Calculated properties

1. Bi atom dissolved interstitially in amorphous Ni₅₀Zr₅₀, starting positions at the largest voids, after relaxation, mean over sites: r²SCAN (remark: a learned potential made the glass) Bader charge of Bi (at the easiest hop's saddle) -0.97 e, Bader volume of Bi (at the easiest hop's saddle) 27.9 Å³, magnetic moment of Bi (at the easiest hop's saddle) 0 μB, distance from Bi to its nearest atom (at the easiest hop's saddle) 2.60 Å